DFT results

| crystal | space group | functional | result |
|---|---|---|---|
| orthorhombic Sr3Ag3Au2 | Cmcm | r²SCAN | ε_2 at 3 eV excluding the intraband (Drude) term 4.7; ε_2 at 5 eV excluding the intraband (Drude) term 4.2 |
| MgHf2Ru5B2 | P4/mbm | r²SCAN | ε_2 at 0.5 eV excluding the intraband (Drude) term 77; ε_2 at 0.75 eV excluding the intraband (Drude) term 55; ε_2 at 1 eV excluding the intraband (Drude) term 34; ε_2 at 1.25 eV excluding the intraband (Drude) term 24; ε_2 at 1.5 eV excluding the intraband (Drude) term 17; ε_2 at 2 eV excluding the intraband (Drude) term 15 |
| Pd2V3TeS6 | P-62m | r²SCAN | ε_2 at 0.5 eV excluding the intraband (Drude) term 29; ε_2 at 0.75 eV excluding the intraband (Drude) term 28; ε_2 at 1 eV excluding the intraband (Drude) term 20; ε_2 at 1.25 eV excluding the intraband (Drude) term 12; ε_2 at 1.5 eV excluding the intraband (Drude) term 15; ε_2 at 2 eV excluding the intraband (Drude) term 18 |
| Mg2Pd4GaSn | R-3m | r²SCAN | ε_2 at 0.5 eV excluding the intraband (Drude) term 131; ε_2 at 0.75 eV excluding the intraband (Drude) term 37; ε_2 at 1 eV excluding the intraband (Drude) term 13; ε_2 at 1.25 eV excluding the intraband (Drude) term 6.0; ε_2 at 1.5 eV excluding the intraband (Drude) term 3.0; ε_2 at 2 eV excluding the intraband (Drude) term 2.8 |
| MgZr3N | C2/m | r²SCAN | ε_2 at 0.5 eV excluding the intraband (Drude) term 46; ε_2 at 0.75 eV excluding the intraband (Drude) term 39; ε_2 at 1 eV excluding the intraband (Drude) term 32; ε_2 at 1.25 eV excluding the intraband (Drude) term 29; ε_2 at 1.5 eV excluding the intraband (Drude) term 23; ε_2 at 2 eV excluding the intraband (Drude) term 20 |
| tetragonal Pd7Bi2SbAs2 | I4/mmm | r²SCAN | ε_2 at 0.5 eV excluding the intraband (Drude) term 62; ε_2 at 0.75 eV excluding the intraband (Drude) term 47; ε_2 at 1 eV excluding the intraband (Drude) term 42; ε_2 at 1.25 eV excluding the intraband (Drude) term 47; ε_2 at 1.5 eV excluding the intraband (Drude) term 32; ε_2 at 2 eV excluding the intraband (Drude) term 22 |
| monoclinic TaB3 | C2/m | r²SCAN | ε_2 at 3 eV excluding the intraband (Drude) term 13; ε_2 at 5 eV excluding the intraband (Drude) term 10 |
| cubic Sr2Ca6IrPt | Fm-3m | r²SCAN | ε_2 at 3 eV excluding the intraband (Drude) term 4.5; ε_2 at 5 eV excluding the intraband (Drude) term 2.6 |
| AuSn4Te5 | I4/mmm | r²SCAN+rVV10 | ε_2 at 0.5 eV excluding the intraband (Drude) term 25; ε_2 at 0.75 eV excluding the intraband (Drude) term 21; ε_2 at 1 eV excluding the intraband (Drude) term 33; ε_2 at 1.25 eV excluding the intraband (Drude) term 62; ε_2 at 1.5 eV excluding the intraband (Drude) term 63; ε_2 at 2 eV excluding the intraband (Drude) term 38 |
| monoclinic La8NiAl2 | C2/m | r²SCAN | ε_2 at 0.5 eV excluding the intraband (Drude) term 79; ε_2 at 0.75 eV excluding the intraband (Drude) term 58; ε_2 at 1 eV excluding the intraband (Drude) term 46; ε_2 at 1.25 eV excluding the intraband (Drude) term 38; ε_2 at 1.5 eV excluding the intraband (Drude) term 34; ε_2 at 2 eV excluding the intraband (Drude) term 26 |
| orthorhombic Sr2Au4In5 | Immm | r²SCAN | ε_2 at 3 eV excluding the intraband (Drude) term 7.1; ε_2 at 5 eV excluding the intraband (Drude) term 4.0 |
| monoclinic LaPd2Sn2 | C2/m | r²SCAN | ε_2 at 3 eV excluding the intraband (Drude) term 9.3; ε_2 at 5 eV excluding the intraband (Drude) term 8.8 |
| tetragonal Ti2ON | P4/mmm | r²SCAN | ε_2 at 3 eV excluding the intraband (Drude) term 2.0; ε_2 at 5 eV excluding the intraband (Drude) term 2.9 |
| tetragonal NiCuZnGa | P4mm | r²SCAN | ε_2 at 0.5 eV excluding the intraband (Drude) term 34; ε_2 at 0.75 eV excluding the intraband (Drude) term 35; ε_2 at 1 eV excluding the intraband (Drude) term 13; ε_2 at 1.25 eV excluding the intraband (Drude) term 6.4; ε_2 at 1.5 eV excluding the intraband (Drude) term 5.9; ε_2 at 2 eV excluding the intraband (Drude) term 7.9 |
| tetragonal Ti2Rh | I4/mmm | r²SCAN | ε_2 at 0.5 eV excluding the intraband (Drude) term 48; ε_2 at 0.75 eV excluding the intraband (Drude) term 62; ε_2 at 1 eV excluding the intraband (Drude) term 43; ε_2 at 1.25 eV excluding the intraband (Drude) term 35; ε_2 at 1.5 eV excluding the intraband (Drude) term 29; ε_2 at 2 eV excluding the intraband (Drude) term 37 |
| hexagonal Ti4AuSbN2 | P-6m2 | r²SCAN | ε_2 at 3 eV excluding the intraband (Drude) term 10; ε_2 at 5 eV excluding the intraband (Drude) term 11 |